| compound | symmetry | system | functional | result |
|---|---|---|---|---|
| La₄Zn₂N | C2/m, #12 | - | r²SCAN | formation energy -0.61 eV per atom |
| In₂Si₂O₇ | C2/m, #12 | species: O2 | r²SCAN | energy cost of O₂ loss 6.33 eV per molecule; weight fraction released as O₂ in the first step 12.1 % |